We ran HSE06 hybrid DFT on Hf(Mg) in rutile MgF₂ (P4₂/mnm) and found that its highest stable charge state is 2 e and its minimum stable charge state is -1 e.

We ran PBE0-D3(BJ)//ωB97X-D3(BJ) on the gas-phase dissociative ionization e⁻ + Si(CH2SiMe3)Cl3 → Si(CH2SiMe3)Cl2⁺ + Cl + 2 e⁻ (remark: not checked against measurements) and found that its 0 K thermochemical limit for the reaction is 11.39 eV.

When the gas-phase reaction SnH3(NCO) → SnH2 + HNCO is calculated with ωB97M-V//PBE0-D3(BJ) (remark: not checked against measurements), the 298 K reaction enthalpy is 119.9 kJ/mol, the Gibbs energy change on reaction at 298 K and 1 bar is 79 kJ/mol, the Gibbs energy change on reaction at 500 K and 1 bar is 50 kJ/mol and the Gibbs energy change on reaction at 700 K and 1 bar is 21 kJ/mol.

When the NiCl₂ + SiCl₃ → NiCl + SiCl₄ reaction with all species adsorbed on Ni/Si-terminated NiSi(111) is calculated with rev-vdW-DF2 (remark: this method missed its lab check; a lower minimum lies just before the saddle; further bonds break past the saddle; the top lies below the separated reactants or products), the ΔE‡ from the separately adsorbed reactants is 0.40 eV.